Computed values

At the r2SCAN+rVV10 level, one CO2 molecule in Si₂₈B₆P₄O₇₅ model of BPSG with three B and two P for every 14 Si (lowest-energy interstitial site of one cell, centre 2.95 Å from the nearest pristine host atom, shortest contact with the host C···O 2.94 Å) (remark: not checked against measurements; the glass is a bond-switching model) shows a solution energy (from the free gas, negative if bound) of -0.48 eV and a zero-point correction to the solution energy of 0.02 eV.